Crystal	Space group	Case	Method	Remark	Smallest-magnitude principal value of the ¹⁷⁷Hf hyperfine tensor [MHz]	Principal component of A(¹⁷⁷Hf) with the second-largest magnitude [MHz]	Largest-magnitude principal value of the ¹⁷⁷Hf hyperfine tensor [MHz]
monoclinic HfO2	P21/c	vacancy of Hf next to a vacancy of O, charge -1, spin 1/2, on the O site with 3 Hf at a mean 2.08 Å, about C1 symmetry, nucleus: Hf with 7 O at 2.05 to 2.23 Å, 2.19 Å from the atom with the most spin	HSE06	this charge is never the stable one; the isotropic part lacks core polarization	-18.8	-19.0	-19.6